{"compound": "SrMg3Cl8", "space_group": "R-3m", "method": "r2SCAN+rVV10 shifted to the HSE06 gap", "onset of direct absorption at 1 per μm [eV]": 6.55, "calculated onset above band gap [eV]": 0.06, "onset of direct absorption at 10 per μm [eV]": 7.64, "direct absorption at 589 nm [per μm]": 0.00, "efficiency of an ideal solar cell 0.5 μm thick by direct absorption [%]": 0.0}
{"compound": "melilite-type Y2Be2GeO7", "method": "r2SCAN shifted to the HSE06 gap", "onset of direct absorption at 1 per μm [eV]": 6.46, "calculated onset above band gap [eV]": 0.01, "onset of direct absorption at 10 per μm [eV]": 7.19, "direct absorption at 589 nm [per μm]": 0.00, "efficiency of an ideal solar cell 0.5 μm thick by direct absorption [%]": 0.0}
{"compound": "Ba2Cd(BO3)2", "space_group": "C2/m", "method": "r2SCAN shifted to the HSE06 gap", "onset of direct absorption at 1 per μm [eV]": 5.70, "calculated onset above band gap [eV]": 0.67, "onset of direct absorption at 10 per μm [eV]": 6.76, "direct absorption at 589 nm [per μm]": 0.00, "efficiency of an ideal solar cell 0.5 μm thick by direct absorption [%]": 0.0}
{"compound": "AgPb2Br5", "space_group": "C2/c", "method": "r2SCAN+rVV10 shifted to the HSE06 gap", "onset of direct absorption at 1 per μm [eV]": 3.37, "calculated onset above band gap [eV]": 0.36, "onset of direct absorption at 10 per μm [eV]": 3.96, "direct absorption at 589 nm [per μm]": 0.00, "efficiency of an ideal solar cell 0.5 μm thick by direct absorption [%]": 2.2}